First-principles data

Within revPBE, the (010) face of monoclinic Bi1 Sb3 Se1 Te5 [Cm] (thickness t = 8.5 Å) (remark: doubtful: it includes the strain energy of another functional's geometry) is found to have a surface formation energy of 0.1 J m⁻².

Ni substituting for Co in MnCo2Ge [Fm-3m] (6.25% Ni) was studied in vdW-DF-C09, where its density of electronic states g(E) within roughly 0.4 eV on either side of the Fermi level equals 0.477 states/eV per atom, its net spin magnetization integrated over the cell equals 40.89 Bohr magnetons and its largest local magnetic moment (spin contribution) equals 3.036 Bohr magnetons.